1. ZrPtCoZn in I-4m2: hybrid DFT (HSE06) (remark: without LO-TO splitting) top zone-centre optical mode 215 1/cm
2. Zn4SeSPo2 in I-4: hybrid DFT (HSE06) calculated minimum direct band gap 1.240 eV, hole eff. mass (directional harmonic avg.) 0.214 mₑ
3. Li2Ag2TiSe4 in C222: rMS-RPBEl hole eff. mass (directional harmonic avg.) 0.647 mₑ
4. CaMg2Te3 in Immm: DFT-PBEsol (remark: without LO-TO splitting) top zone-centre optical mode 209 1/cm
5. calcium titanate-type MgAl2O4, [001] axis strained uniaxially by +1%: AM05 calculated band gap Eg 5.02 eV
6. BaCaMgAu2 in I-4m2: DFT-PBEsol heat of formation -0.59 eV per atom
7. Tl3H2F in I4/mmm, on the lattice of K3H2F: DFT (r2SCAN) avg. NN distance rNN 2.644 Å, Tl-site bond length averaged over the 6 nearest neighbours 2.759 Å
8. Mg3V2O8 in Cmce, (100) plane strained biaxially by +1%: DFT (r2SCAN) frequency of the lowest Γ-point optical mode (negative values denote imaginary frequencies) 144.3 1/cm, mean electronic dielectric constant ε∞ 3.546, polarization-averaged long-wavelength refractive index 1.883
9. fluorite CdF2 in Fm-3m, -2.25% uniaxial strain along [111]: PET-MAD-S 1.6 (machine-learned potential) ΔE vs. the undeformed cell 1.616 meV/atom, applied uniaxial stress (σ > 0 for tension) -1.794 GPa
10. BeTlAlSe4 in I-4: DFT-PBEsol bulk modulus 41 GPa
11. RuCu2Ag in F-43m: HSEsol frequency of the lowest Γ-point optical mode (negative values denote imaginary frequencies) 146.6 1/cm
12. ZnO in F-43m, +2.4% [001] uniaxial strain, lateral dimensions fixed: PBEsol0 calculated band gap Eg 2.99 eV; vs observed: unstrained ZnO (zinc blende, F-43m): band gap = 3.27 eV